Calculated properties

At the optB88-vdW level, the (001) orthorhombic SrZn surface (Pnma, no. 62) (film thickness 15.5 Å) (remark: doubtful: it includes the strain energy of another functional's geometry) shows an E_surf of 0.59 J/m^2.

At the PET-OMat-S (machine-learned potential) level, trigonal O₈SiSrV₂ (P3̄, no. 147) shows a modulus of rigidity (Hill average) of 42.06 GPa, an aggregate Young's modulus Y (VRH) of 108.3 GPa, a single-crystal elastic constant C11 of 181.4 GPa, a single-crystal elastic constant C12 of 89.71 GPa, a single-crystal elastic constant C13 of 41.68 GPa and a single-crystal elastic constant C33 of 106.1 GPa.